Simulation summary

The band of the bend of OH bonded to Si (mixed with the Si-O stretch of OH bonded to Si; motion of the slab's own bonds; one mode per cell) at the reacting site before the step O-H* + InMe3 → O-InMe2* + CH4 on hydroxylated (101) face of α-cristobalite SiO₂ with 4.9 OH nm⁻² present as single silanols (1.6 nm² cell) was studied in rev-vdW-DF2 (remark: not checked against measurements), where its infrared intensity (per cell, field normal to the surface) equals 11 km/mol.